{"formula": "gas-phase electron-impact dissociative ionization e + AsFCl2 → AsFCl⁺ + Cl + 2e", "xc": "B2GP-PLYP-D3(BJ)//ωB97X-D3(BJ)", "remark": "not checked against measurements", "thermochemical threshold Eth(0 K) [eV]": 12.04}
{"formula": "polar o-Hf0.5Zr0.5O2 with 6.25% of the cations replaced by Ti", "case": "(111) layer biaxially strained by -2%, one Hf15Zr15Ti2O64 quasirandom cell, no configurational averaging", "xc": "HSE06 on r2SCAN+rVV10 geometries", "remark": "not checked against measurements", "theoretical energy gap (counting any defect levels) [eV]": 4.76}